Calculated properties

compound & symmetry & case & method & calculated Eg [eV] \\
\hline
Co5Mn(110) slab & P4/mmm & film 5.2 angstroms in thickness & DFT-HSE06 & 0.00 \\